DFT results

vacant O site near the boundary between non-crystalline Al₂O₃ and non-crystalline InGaZnO₄, 0.4 Å into the a-Al₂O₃ from interface 2 | r2SCAN meta-GGA (remark: one site in one model; one charge is only metastable; includes a wider rearrangement of the stack; an unsure charge correction; a lower structure may be missing; the same calculation in HSE06 missed its lab check) | E(+2/+1) − E_V, with E_V of amorphous InGaZnO₄ 3.01 eV | E(+2/0) − E_V, with E_V of amorphous InGaZnO₄ 2.34 eV
V_O with added N near the a-SiO₂/a-InGaZnO₄ interface (model 2), 1.2 Å into the a-InGaZnO₄ from interface 1 | HISS (remark: one site in one model; the same calculation in HSE06 missed its lab check) | E(+1/0) − E_V, with E_V of amorphous InGaZnO₄ 2.47 eV